* orthorhombic In₂MgBaGe [Imm2]: DFT-r2SCAN mean atoms-in-molecules (AIM) charge on Ba 1.23 e, mean atoms-in-molecules (AIM) charge on Mg 1.42 e, mean atoms-in-molecules (AIM) charge on In -0.62 e, mean atoms-in-molecules (AIM) charge on Ge -1.41 e
* tetragonal rutile vanadium(IV) oxide: r2SCAN+U mean atoms-in-molecules (AIM) charge on V 2.25 e, mean atoms-in-molecules (AIM) charge on O -1.13 e